| formula | space group | method | ΔHf [eV per atom] |
|---|---|---|---|
| La3RuPt2 intermetallic | P4/mmm | r2SCAN | -0.82 |
| CLaNa2O7P | P21/m | r2SCAN | -2.53 |
| Au2Cl6Se | C2/c | r²SCAN+rVV10 | -0.38 |
| TiPd6In intermetallic | P4/mmm | r2SCAN | -0.60 |
| SrMnF4 (strontium manganese fluoride) | I41/a | r²SCAN+U | -3.57 |
| Zr6NiZn5 intermetallic | Immm | r2SCAN | -0.30 |
| VRh4Al5 intermetallic | P4/mmm | r2SCAN | -0.97 |
| NaCaCeCl6 (sodium calcium cerium chloride) | P-31c | r²SCAN+U | -2.54 |
| As5GeLa6 | C2/m | r²SCAN+rVV10 | -1.63 |
| Sr2CuZn4Ge3 (strontium copper zinc germanide) | P-4m2 | r2SCAN | -0.38 |
| Cs | Cmcm | r2SCAN | 0.00 |
| SrCa4O5 | C2/m | r2SCAN | -3.15 |
| LiPdPb intermetallic | P63/mmc | r2SCAN | -0.42 |
| PS4Yb | I41/acd | r2SCAN | -1.05 |
| RuRh7 intermetallic | Fm-3m | r2SCAN | 0.02 |
| TmCoGe2 (thulium cobalt germanide) | Cmcm | r2SCAN | -0.58 |